Calculated properties

A Zn atom (bonded to 5 O; 3.22 Å from the defect) at interstitial H (charge -1; as H on metal; nearest metals In at 2.1 Å, In at 2.1 Å, Zn at 2.7 Å, Ga at 2.7 Å and In at 2.7 Å) in amorphous-phase InGaZnO4 was studied in r2SCAN (remark: such values missed their lab check; a learned potential made the glass; usually not the lowest form at this charge), where its zinc-67 quadrupolar coupling C_Q equals 16.6 MHz and its asymmetry parameter of the nuclear quadrupole interaction equals 0.33.

Within r2SCAN+rVV10, the reaction Ru(dmpd)* + H2 → RuH* + Hdmpd on amorphous SiO2 with 4.1 OH per nm², carrying the product of O-H* + Ru(dmpd)2 → O-Ru(dmpd)* + Hdmpd (1.45 nm² cell) (remark: one patch of a glass that a learned potential made; the precursor's own reaction is doubtful; the slab has a lower form) is found to have a ZPE correction to E_TS (reference: separated reactants) of 0.12 eV.

Within transition-state theory on HSE06-D3(BJ)//r2SCAN+rVV10, the reaction O-H* + MoCl5 → O-MoCl4* + HCl at a full inhibitor layer of acetylacetone (enol) (bound by Hacac + OH* → C5H7O2* + H2O; 3.0 per nm²) on hydroxylated monoclinic ZrO2(-111), with 4.5 bridging OH per nm² (1.33 nm² cell, gas at 10 Pa) (remark: not checked against measurements; an unconfirmed saddle; the adsorbed precursor is ionized, so this holds only at about one per cell; with estimated vibrations) is found to have a lg(r_net / s⁻¹) per site, competing pathways excluded, T = 250 °C of -11.2, a lg(r_net / s⁻¹) per site, competing pathways excluded, T = 400 °C of -8.8 and a lg(r_net / s⁻¹) per site, competing pathways excluded, T = 550 °C of -7.2.

The reaction PH3(g) → PH2* + H* (dissociative adsorption) at the two atoms of one dimer (bare Si and bare Si) on 2×1-reconstructed Si(001), otherwise H-terminated (2.36 nm² cell) was studied in transition-state theory on HSE06-D3(BJ)//r2SCAN+rVV10 with a CCSD(T) cluster correction (remark: r2SCAN+rVV10 missed its lab check on barriers), where its log10 of the gas-surface reaction rate in s⁻¹ per free site at a reactant gas pressure of 1 Torr and 400 °C equals 3.9, its log10 of the gas-surface reaction rate in s⁻¹ per free site at a reactant gas pressure of 1 Torr and 600 °C equals 3.6, its log10 of the gas-surface reaction rate in s⁻¹ per free site at a reactant gas pressure of 1 Torr and 800 °C equals 3.4, its log10 of the gas-surface reaction rate in s⁻¹ per free site at a reactant gas pressure of 1 Torr and 1000 °C equals 3.3, its log10 of the rate constant in s⁻¹ from the adsorbed state at 400 °C equals 7.3 and its log10 of the rate constant in s⁻¹ from the adsorbed state at 600 °C equals 8.5.

an isolated pair of neutral Co and Se atoms (lowest electronic state found, spin-unrestricted) was studied in scalar-relativistic r2SCAN, where its ⟨S²⟩ at 2 Å equals 3.77.

The reaction [C4H7O]* + MoCl5 → Cl* + [C4H7O]MoCl4* at a full inhibitor layer of butanal (bound by butanal → C4H7O* + ½ H2; 5.9 per nm²), less one molecule per cell, on clean molybdenum (110) surface (1.54 nm² cell) was studied in r2SCAN+rVV10 (remark: not checked against measurements), where its ΔE_rxn (separated reactants → adsorbed products) equals -2.09 eV.

Substitutional osmium on the hafnium site in monoclinic HfO2 (P21/c) (net spin 2 μB at charge 0 and 1 μB at charge -1) was studied in HISS, where its configuration-coordinate difference ΔQ between the q = 0 and q = -1 equilibrium geometries equals 1.55 amu^½ Å and its maximum atomic displacement between charge states 0 and -1 equals 0.13 Å.

A C atom (in C7H13HfN2; bonded to H, 2 C and Hf; one of 5 alike) of the adsorbed product of the step N-Hf(C5H5)(NMe2)2* + NH3 → N-Hf(C5H5)(NH2)(NMe2)* + HNMe2 (earlier: HfCp(NMe2)3 binds at N-H and loses NMe2 as HNMe2) on (0001)-oriented β-Si3N4 with surface concentrations of 6.0 × 10¹⁴ NH2/cm² and 6.0 × 10¹⁴ NH/cm² (coverage 0.67 per nm²) was studied in r2SCAN on r2SCAN+rVV10 geometries (remark: the product may have lower forms), where its ground-state Bader charge of C equals -0.09 e, its final-state Bader charge of C, including the core-hole charge equals -1.28 e, its core-hole-induced increase in the adsorbate's Bader electron count (overestimates CT) equals 0.14 and its spread of the C 1s initial-state shifts across like atoms (highest minus lowest) equals 0.12 eV.